First-principles data

Formula  Space group  Theory  Calculated band gap [eV]  expt.
HfSe3  P21/m  DFT-HSE06  0.94  optical gap 1.02 eV (ZrSe3 type, diffuse reflectance spectroscopy)
AsCa4Cl5  C2/m  DFT-HSE06  2.60  -
LaMgGa  P-62m  DFT-r2SCAN  0.00  -
Ni2O(PO4)  I41/amd  r2SCAN+U  0.00  -
yttrium oxyhydroxide (YO(OH))  P21/m  DFT-HSE06  5.78  -
BrHHgS  P63mc  r2SCAN+rVV10  1.42  -
C2CdN2O2  P-3m1  DFT-HSE06  5.14  -
CsTi2OTe2  P4/mmm  r2SCAN+rVV10  0.00  -
S4V5  I4/m  DFT (LDA)  0.00  -
AsCdP  Pna21  DFT-HSE06  1.97  -
Al4As3Sb  P-43m  G0W0 with spin-orbit coupling  1.57  -
monoclinic O6SbScSr2  -  DD-RSH-CAM with spin-orbit coupling  7.43  -
FeSb2Ti4  I4/mcm  DFT-PBEsol  0.00  -
AsNb7O32Si8  Fmm2  DFT-HSE06  0.39  -
double perovskite BiLaO6Sr2  -  HSE06 with spin-orbit coupling  3.49  -
Al8BiIn3P12  P1  DD-RSH-CAM with spin-orbit coupling  0.80  -
CaCoOSe  P63mc  DFT-HSE06  2.80  -
Cl6GdNa2Tl  R-3  DFT-HSE06  5.34  -
MgCd2Te3  Cc  DFT-HSE06  2.07  -
Sc7V8TcO32  C2  DFT-HSE06  2.12  -
Na2S3Zr  C2/m  DFT-HSE06  2.71  -
H4La2Se  R-3m  DD-RSH-CAM with spin-orbit coupling  3.07  -
Au3Hf5  P4/mmm  DFT-r2SCAN  0.00  -
NiPbY  P63mc  DFT-r2SCAN  0.00  -